Calculated properties

Sn3PbS3Se (Pmmm) was studied in HISS+SOC (remark: doubtful: the cell and its end members may not have kept one structure), where its mixing enthalpy with respect to Pmmm Pb₄S₃Se and Pmmm Sn₄S₃Se equals -0.428 meV/atom.